Calculated properties

Hf₀.₅Zr₀.₅O₂ in the tetragonal P42/nmc structure with Mn replacing 6.25% of the cations, charge-balanced by vacancies on 3.12% of the O sites, zero external stress, random alloy modelled by one Hf₁₅Zr₁₅Mn₂O₆₂ SQS | r2SCAN+rVV10 | mean Born effective charge of Mn: 2.51 e | mean Born effective charge of Hf: 5.24 e | mean Born effective charge of Zr: 5.34 e | mean Born effective charge of O: -2.64 e
Cl substituting for Ni at the coincidence interface of NiAl(110) with Ta-terminated WC-type TaN(0001), one solute per 1.51 nm² of interface, lattice-matched at 13:20 surface cells with a 16.1° twist, mismatch strain of 1.5% and -0.6% taken up by TaN | GGA-PBEsol (remark: the same calculation in r2SCAN missed its lab check; an idealized interface, with no sites tried inside the TaN; the conductor would break within itself first) | Rice-Wang change in the work of separation per solute atom (negative if embrittling) (solute on the NiAl fracture surface): -2.94 eV
β-Si₃N₄(0001) with 6.0 × 10¹⁴ NH₂/cm² and 6.0 × 10¹⁴ NH/cm², etch step (*N)2(*NH)Si(OCH3) + HF(g) + H2O(g) → (*N)2(*NH)SiF + CH3OH(g) + H2O(g) (HF replacing OCH3, with H2O as the proton's relay), supercell cross-section 1.50 nm² | transition-state theory on RPBE//r2SCAN+rVV10 (remark: r2SCAN+rVV10 missed its lab check on barriers; a lower path may exist) | log10 of the rate constant of crossing the barrier in s⁻¹ (from the adsorbed state, 25 °C): -21.9 | log10 of the rate constant of crossing the barrier in s⁻¹ (from the adsorbed state, 250 °C): -7.5 | log10 of the rate constant of crossing the barrier in s⁻¹ (from the adsorbed state, 600 °C): 0.2
a-InGaZnO₄ obtained at a quenching rate of 270 K ps⁻¹, O atom (bonded to 1 In, 1 Ga and 1 Zn at 1.81 to 2.07 Å), quenched sample no. 6, free of defects | LAK on r2SCAN geometries (remark: such values missed their lab check; a learned potential made the glass) | quadrupole coupling C_Q of ¹⁷O: 4.68 MHz
amorphous In-Ga-Zn-O (In:Ga:Zn = 1:1:2), O atom (bonded to 1 In and 2 Zn; 3.11 Å from the defect) at an O vacancy holding one H (charge +1; as H on metal; the missing O was bonded to 1 In and 3 Zn; nearest metals Zn at 1.8 Å, In at 2.1 Å, Zn at 2.3 Å, Zn at 2.5 Å and Zn at 3.6 Å) | HSE06 on r2SCAN geometries (remark: such values missed their lab check; a learned potential made the glass) | quadrupole coupling C_Q of ¹⁷O: 5.10 MHz
N on O's site in amorphous In-Ga-Zn oxide (In:Ga:Zn = 1:1:4), at an O site originally bonded to Ga at 1.82 Å, Zn at 1.89 Å, Zn at 1.92 Å | DD-PBE0 (remark: a learned potential made the glass; not checked against measurements, and a related check on crystals missed; a single hole may be bound too weakly; one site in one model) | effective correlation energy U: 1.93 eV
Rh vacancy on the Rh/Si-terminated (101) surface of MnP-type RhSi, lowest-energy surface reconstruction found within the (1×1) cell | GGA-PBEsol (remark: the same calculation in r2SCAN missed its lab check on pure metals' adatoms; a lower path may exist) | migration barrier (along [010]): 1.91 eV | activation energy of diffusion, formation plus migration (along [010], stoichiometric crystal at 300 °C): 3.16 eV | migration barrier (across [010]): 2.90 eV | activation energy of diffusion, formation plus migration (across [010], stoichiometric crystal at 300 °C): 4.15 eV
amorphous In-Ga-Zn oxide (In:Ga:Zn = 5:1:6), O atom (neighbours In at 2.05 Å (which has 3 O), In at 2.10 Å (6 O), In at 2.19 Å (6 O); 3.58 Å from the defect) at an O vacancy holding one H (charge 0; as H on metal; the missing O was bonded to 2 In and 2 Zn; nearest metals In at 2.0 Å, Zn at 2.0 Å, In at 2.2 Å, Zn at 2.7 Å and Ga at 3.6 Å) | HSE06 on r2SCAN geometries (remark: a learned potential made the glass; this form is never the stable one in HSE06) | net s spin on the atom (in its PAW sphere): 0.005 electrons | net p spin on the atom (in its PAW sphere): 0.066 electrons
C in Fd-3m, B on C's site next to Si on C's site, in its lowest form at each charge | HSE | transition level above valence band (+1/0): 0.31 eV | pressure coefficient of the transition level's height above the valence band (+1/0): 2 meV/GPa | pressure coefficient of the transition level's depth below the conduction band (+1/0): 3 meV/GPa
indium in place of an tantalum atom in amorphous TaN, averaged over sites | r²SCAN (remark: not checked against measurements; a learned potential made the glass) | substitution energy (against bulk In and bulk Ta): 3.28 eV
amorphous In-Ga-Zn-O (In:Ga:Zn = 4:1:1), O atom (bonded to 3 In; to 3 In and 1 Ga without the defect; 3.67 Å from the defect) at interstitial H (charge -1; as a hydroxyl; nearest metals In at 2.5 Å, Zn at 2.6 Å, In at 2.7 Å, In at 2.7 Å and In at 3.0 Å) | r²SCAN (remark: such values missed their lab check; a learned potential made the glass; it may ionize in a larger cell; metals trap two of the electrons, and in HSE06 such forms are almost never as stable as charge +1) | quadrupole coupling C_Q of ¹⁷O: 5.11 MHz | field-gradient asymmetry η: 0.58
gaseous RhCp2, name: bis(cyclopentadienyl)rhodium | ωB97X-D3(BJ) | shortest Rh-C distance (center to ligand): 2.210 Å | longest Rh-C distance (center to ligand): 2.290 Å | Cp-Rh-Cp angle: 180 degrees
Mo monomer on a monolayer of Pd strained pseudomorphically to W(110) | r2SCAN+rVV10 (remark: this method missed its lab check on metal adatoms; functionals disagree on its spin; the added element's arrangement is assumed) | adsorption energy from the free atom (negative if bound): -2.631 eV
rutile GeO₂, B_{O} defect | HSE (remark: the host's gap may be too narrow) | transition level above valence band (+1/-1): 3.37 eV | transition level below conduction band (+1/-1): 0.44 eV
wurtzite GaN co-doped with Zn (12.5% of cation sites) and Si (12.5% of cation sites), unstressed, one Ga₃₆Zn₆Si₆N₄₈ SQS, uniform polarity inversion across the flat-layer hexagonal state | LDA (remark: the same calculation in r2SCAN+rVV10 missed its lab check; real films switch at far lower fields) | intrinsic coercive field from the path's steepest slope (forward): 42.1 MV/cm | intrinsic coercive field from the path's steepest slope (backward): 42.4 MV/cm
amorphous SiO2 with 4.1 Si-CH3 per nm², recoil ejection of CH3 from the surface, single 4.993 eV recoil event, entire CH₃ fragment knocked perpendicularly away from the surface, initially held by 1 C–Si bond with its C atom 0.82 Å lower than the highest atom, lateral cell area 1.45 nm², 0 K | r2SCAN molecular dynamics (remark: a learned potential made the glass) | rise of the CH3 (at 6.85 fs): 0.520 Å | rise of the CH3 (at 14.71 fs): 1.00 Å | rise of the CH3 (at 26.71 fs): 1.52 Å | rise of the CH3 (at 43.21 fs): 2.00 Å
the gas-phase reaction PdCp(allyl) + H2O → Pd(allyl)(OH) + CpH | PBE0-D3(BJ) | magnitude of the transition state's imaginary frequency: 802 cm-1 | O-H distance in the transition state (breaking bond): 1.380 Å | Pd-C distance in the transition state (breaking bond): 3.089 Å | C-H distance in the transition state (forming bond): 1.265 Å | Pd-O distance in the transition state (forming bond): 2.051 Å
Al3Lu in Pm-3m, randomly placed Al vacancies, 5.8 per 100 lattice sites, or 8% of the Al sites | GGA-PBEsol | shortest distance from Lu to the nearest Lu: 3.75 Å | shortest distance from Lu to the nearest Al: 2.88 Å | shortest distance from Al to the nearest Al: 2.55 Å
zinc and tantalum co-doped GaN, rocksalt phase, at 16.7% and 8.33% of the cation sites, respectively, zero external stress, random alloy modelled by one Ga₃₆Zn₈Ta₄N₄₈ SQS | r2SCAN+rVV10 (remark: not checked against measurements) | lattice constant a: 4.260 Å
a parallel bilayer of H-MoTe2 in AbA BcB stacking, sites lettered from the bottom, anions in capitals, doped by two symmetric gates, carriers at 300 K, atoms held fixed | LDA (remark: not checked against measurements) | share of the carriers on layer 1 from the bottom with 0.3×10¹³ electrons per cm²: 0.60 | share of the carriers on layer 2 from the bottom with 0.3×10¹³ electrons per cm²: 0.40 | share of the carriers on layer 1 from the bottom with 1×10¹³ electrons per cm²: 0.60 | share of the carriers on layer 2 from the bottom with 1×10¹³ electrons per cm²: 0.40 | share of the carriers on layer 1 from the bottom with 3×10¹³ electrons per cm²: 0.58 | share of the carriers on layer 2 from the bottom with 3×10¹³ electrons per cm²: 0.42
HfSiO4 in I41/amd, B on Si's site next to a vacancy of O, in its lowest form at each charge | HSE (remark: it may have changed its form; not checked against measurements) | change in formation energy at +2% biaxial strain in the (001) plane (charge +1, Fermi level at the valence band top): -3 meV
the reaction SiHSiH* → 2 SiH* on Mo(321) | harmonic transition-state theory on rev-vdW-DF2 (remark: this method missed its lab check on barriers) | log10 of the forward rate constant in s⁻¹ (200 °C): 8.2 | log10 of the forward rate constant in s⁻¹ (300 °C): 9.1 | log10 of the forward rate constant in s⁻¹ (400 °C): 9.7 | log10 of the backward rate constant in s⁻¹ (300 °C, per site at unit coverages): 6.9
polar orthorhombic (space group No. 29) ZrO₂ co-substituted with Y (6.25% of cation sites) and Sc (6.25% of cation sites) plus compensating O-site vacancies (3.12% of O sites), zero stress, one Zr₂₈Y₂Sc₂O₆₂ SQS supercell, coherent switching, oxygen moving across the cation planes, Pbcm pathway | GGA-PBEsol (remark: the same calculation in r2SCAN+rVV10 missed its lab check; a more distorted form of the stress-free polar phase is lower; real films switch at far lower fields) | intrinsic coercive field from the path's steepest slope (forward): 17.3 MV/cm | intrinsic coercive field from the path's steepest slope (backward): 17.2 MV/cm
bare C54-TiSi2(001), surface Ti atom (bonded to 8 Si, and to O of the adsorbate; level with the adsorbate-free surface's top heavy atom; one of 2 alike) beside intact adsorbed hexafluoroacetylacetone (enol), coverage 0.64 per nm² | r2SCAN+rVV10 (remark: the thin slab distorts; the surface is metastable, as it has a lower form) | shortest bond length Ti-Si: 2.59 Å | longest bond length Ti-Si: 2.90 Å | bond length Ti-O (to the adsorbate): 2.22 Å